Simulation summary

Q: What does r²SCAN give for SnSi2O6 [C222] (remark: doubtful: the cell and its end members may not have kept one structure)?
A: The excess enthalpy over a mechanical mixture of P6222 SiO2 and P6222 SnO2 is 3.000 meV per atom.